Calculated properties

an extra Pt atom in amorphous Al2O3, charge +2, mean over cells' lowest sites
functional: r2SCAN
remark: this method missed its lab check; a learned potential made the glass
nearest-neighbor distance of Pt: 2.02 Å